NiAlIrO<sub>6</sub> (space group P-31c)
functional: r2SCAN+U
average volume of nickel atoms by Bader partitioning: 8.6 Å3
average volume of aluminum atoms by Bader partitioning: 3.1 Å3
average volume of iridium atoms by Bader partitioning: 10.1 Å3
average volume of oxygen atoms by Bader partitioning: 11.2 Å3

C6H3N3O2S (space group P21/c)
functional: r2SCAN+rVV10
ΔE<sub>f</sub>: 0.04 eV per atom

HfGa (space group Cmcm)
functional: DFT (r2SCAN)
lightness in the CIE L*a*b* color space: 72
redness (a*): 1
CIELAB b*: 7
CIELAB chroma C*: 7

Ti<sub>2</sub>ReOs (space group Fm-3m), 189Os Mössbauer spectrum
functional: DFT (r2SCAN)
osmium isomer shift δ<sub>IS</sub> (rel. to Ir-189 source): -1.20 mm/s
Os quadrupole coupling constant: 0.00 mm/s

Sr<sub>2</sub>Mn(CO<sub>3</sub>)F<sub>5</sub> (space group P2<sub>1</sub>/c)
functional: r2SCAN+U
distance to the convex hull: 10 meV per atom
theoretical density: 3.96 g/cc

NaSrNb<sub>2</sub>O<sub>6</sub>F (space group I-4m2)
functional: DFT (r2SCAN)
electron mass m* in the basal (ab) plane: 0.38 mₑ

Ca3Mg2Al4 (space group C2/m)
functional: DFT (r2SCAN)
ρλ figure of merit along the worst transport axis: 34.6 ×10⁻¹⁶ Ω m²

CsAgO<sub>2</sub> (space group Cmcm)
functional: r2SCAN + spin-orbit coupling
valence-band spin splitting: 0.00 meV
coefficient α of the SOC-induced valence-band spin splitting: 0.00 eV Å
conduction-band spin splitting: 0.00 meV
spin-splitting coefficient α<sub>CB</sub>: 0.00 eV Å

AgCmTe<sub>2</sub> (space group P-42<sub>1</sub>m)
functional: r2SCAN+rVV10
calculated direct band gap: 1.20 eV

FrBi<sub>2</sub>Cl<sub>7</sub> (space group Cmmm)
functional: r2SCAN+rVV10
electron mass parallel to the c-axis: 0.093 mₑ
m<sub>e</sub>* along a: 1.3 mₑ
m<sub>e</sub>* along b: 1.8 mₑ

TbRu2Si2 (space group I4/mmm)
functional: DFT (r2SCAN)
remark: 4f levels left out
calculated bandgap: 0.00 eV

lithium phosphate monobasic (space group Pna2<sub>1</sub>)
functional: hybrid DFT (HSE06)
calculated direct band gap: 7.55 eV
calculated SOC-corrected band gap: 7.55 eV

C<sub>25</sub>H<sub>35</sub>NO<sub>4</sub> (space group P1)
functional: r2SCAN+rVV10
hole effective mass at 2° from the b axis: 3.0 mₑ
hole effective mass at 18° from the a* axis: 16 mₑ

RaIn2Po4 (space group I422)
functional: r2SCAN+rVV10
V<sub>zz</sub> at the Po nucleus: -85.2 ×10²¹ V/m²
asymmetry parameter of the electric field gradient at Po: 0.07

ordered Mg<sub>0.25</sub>Zn<sub>0.75</sub>Se (space group I-42m)
functional: DFT (r2SCAN)
E<sub>g</sub> (r2SCAN, no SOC): 2.18 eV

K3NpCl7 (space group Cm)
functional: r2SCAN+U
volume per atom: 32.4 Å^3/atom